crystal, symmetry, theory, remark, energy relative to the composition-weighted average of CaWO4 and MgWO4 in their I41/a forms [meV atom⁻¹]
CaMgW2O8, I-4, r²SCAN, doubtful: the cell and its end members may not have kept one structure, 21.67